{"formula": "ZrRhZnIn", "sg": "F-43m", "xc": "SG4", "remark": "doubtful: it includes the strain energy of another functional's geometry", "enthalpy of formation [eV per atom]": -0.50}
{"formula": "double perovskite MgNd2TiO6", "xc": "HSE06 hybrid DFT", "magnetic moment [μ_B/atom]": 0.60}